Simulation summary

Q: What does r2SCAN+rVV10 give for the reaction Ru(C5H5)* + H2 → RuH* + CpH on amorphous WO3 with 4.1 OH per nm² (a model of tungsten's native oxide), carrying the product of O-H* + RuCp2 → O-Ru(C5H5)* + CpH (1.46 nm² surface unit cell) (remark: one patch of a glass that a learned potential made; the precursor's own reaction is doubtful)?
A: The product-state length of the newly formed Ru–H bond is 1.57 Å.

Task: estimate the r2SCAN+rVV10 result for the reaction RuEt(CO)2* + H2 → RuH(CO)2* + C2H6 on amorphous HfO2 with 6.7 OH per nm², carrying the product of O-H* + RuCpEt(CO)2 → O-RuEt(CO)2* + CpH (1.19 nm² cell) (remark: one patch of a glass that a learned potential made; the precursor's own reaction is doubtful).
Answer: product-state length of the newly formed Ru–H bond 1.54 Å

Task: estimate the r2SCAN+rVV10 result for the reaction Ru(C6H6)(chd·H)* + H2 → RuH(C6H6)* + chd·H2 on amorphous TiO2 with 4.1 OH per nm² after the reaction O-H* + Ru(C6H6)(chd) → O-Ru(C6H6)(chd·H)* (1.46 nm² surface unit cell) (remark: one patch of a glass that a learned potential made).
Answer: product-state length of the newly formed Ru–H bond 1.61 Å

Task: estimate the r2SCAN+rVV10 result for the reaction Ru(PhEt)(Et-chd·H)* + H2 → RuH(PhEt)* + Et-chd·H2 on hydroxylated monoclinic ZrO2(-111), with 4.5 bridging OH per nm², carrying the product of O-H* + Ru(PhEt)(Et-chd) → O-Ru(PhEt)(Et-chd·H)* (1.33 nm² surface unit cell).
Answer: product-state length of the newly formed Ru–H bond 1.56 Å

Task: estimate the r2SCAN+rVV10 result for the reaction Ru(chd)(CO)2* + H2 → Ru(chd)(CO)(H2)* + CO (with further changes of bonds) on AlN(0001), with NH2 on three in four of the top Al atoms and NH3 on the rest, carrying the product of Ru(chd)(CO)3 → Ru(chd)(CO)2* + CO (1.00 nm² surface unit cell) (remark: the polar slab has an unscreened field; the reference surface relaxed to a lower form; the surface rearranged as it relaxed).
Answer: product-state length of the newly formed Ru–H bond 1.63 Å

Task: estimate the r2SCAN+rVV10 result for the reaction Ru(acac)(CO)2* + H2 → RuH(CO)2* + Hacac on amorphous SiO2 with 4.1 OH per nm², carrying the product of O-H* + Ru(acac)2(CO)2 → O-Ru(acac)(CO)2* + Hacac (1.45 nm² cell) (remark: one patch of a glass that a learned potential made; the precursor's own reaction is doubtful; the slab has a lower form).
Answer: product-state length of the newly formed Ru–H bond 1.55 Å

Task: estimate the r2SCAN+rVV10 result for the reaction Ru(chd)(C6H5)* + H2 → Ru(C6H5)(H2)* + chd (with the co-reactant's H-H bond parted) on Cu2O(100) with 5.6 bridging OH per nm² (a model of copper's native oxide), carrying the product of Ru(C6H6)(chd) → C12H13Ru* + H* (by C-H scission, and then H2O leaves to the gas, taking the surface's OH with it) (1.43 nm² surface unit cell) (remark: the precursor's own reaction is doubtful).
Answer: product-state length of the newly formed Ru–H bond 1.60 Å

Task: estimate the r2SCAN+rVV10 result for the reaction Ru(EtCp)* + H2 → RuH* + EtCpH on amorphous Ta2O5 with 4.7 OH per nm², carrying the product of O-H* + Ru(EtCp)(NC4H4) → O-Ru(EtCp)* + pyrrole (1.27 nm² cell) (remark: one patch of a glass that a learned potential made; the slab has a lower form).
Answer: product-state length of the newly formed Ru–H bond 1.57 Å

Q: What does r2SCAN+rVV10 give for the reaction RuH(PhEt)* + H2 → RuH(H2)* + PhEt on Si(100)-(2×1), with one H on each dimer atom, carrying the product of Ru(PhEt)(Et-chd) → Ru(PhEt)* + Et-chd (1.18 nm² surface unit cell) (remark: the precursor's own reaction is doubtful)?
A: The product-state length of the newly formed Ru–H bond is 1.72 Å.

Q: What does r2SCAN+rVV10 give for the reaction Ru(CO)3(C4H5)* + H2 → Ru(CO)2(C4H5)(H2)* + CO on wurtzite CoO(0001) with 5.7 bridging OH per nm² (a model of cobalt's native oxide), carrying the product of Ru(tmm)(CO)3 → C7H5O3Ru* + H* (by C-H scission, and then H2O leaves to the gas, taking the surface's OH with it) (1.40 nm² surface unit cell) (remark: the precursor's own reaction is doubtful)?
A: The product-state length of the newly formed Ru–H bond is 1.95 Å.